r²SCAN+D3(BJ) run on lanthanum yttrium bismuth telluride (LaYBiTe) in R3m, bromine-for-tellurium substitution (Br_Te), substitution level 1/7 finished: substitution energy = 0.65 eV
r2SCAN run on TiNbPdZn in P4mm, (110) surface, 7.9 Å film finished: density of states within about 0.2 eV of the Fermi level = 0.717 states/eV per atom
r2SCAN run on SrCrMn2F8 in Cmmm (remark: not the ground state) finished: lattice constant a = 7.010 Å, lattice constant b = 7.389 Å, lattice constant c = 6.769 Å, density = 3.803 g/cm³, mean distance to the nearest neighbour = 2.101 Å, shortest distance between two atoms = 2.013 Å
PBEsol run on Mo3Al8 in C2/m, Li substituting for Al (site 4 of 4), 1 in 24 finished: density of states within about 0.4 eV of the Fermi level = 0.330 states/eV per atom
PBEsol run on AgSn2Bi in P21/m finished: bulk modulus = 63 GPa
AM05 run on intermetallic Ba₃Ag₅, slab cut parallel to the (110) plane, thickness ≈ 9 Å finished: work function = 1.49 eV
HSE06 run on Zn2Ge3O8 in C2/m, (100) surface, 9.6 Å film finished: ionization potential = 7.41 eV
r²SCAN+rVV10 run on intermetallic PtNi₂Sn₄ in R3̄m, (0001) face, 8.9 Å thick layer (remark: doubtful: it includes the strain energy of another functional's geometry) finished: surface energy = 1.14 J/m²